Calculated properties

At the r2SCAN level, MgCo2NiC (space group P4/mmm) shows a states at the Fermi level per eV per atom of its element (Co 3d) of 0.31, a states at the Fermi level per eV per atom of its element (Ni 3d) of 0.11 and a states at the Fermi level per eV per atom of its element (C 2p) of 0.028.

According to r2SCAN, TaMo (space group P4/nmm) has a states at the Fermi level per eV per atom of its element (Ta 5d) of 0.49 and a states at the Fermi level per eV per atom of its element (Mo 4d) of 0.59.